Calculated properties

## corundum-type In$_2$O$_3$(0001) surface (space group No. 167), 7.3 Å thick film
DFT (LDA) results
specific surface energy: 1.4 J/m^2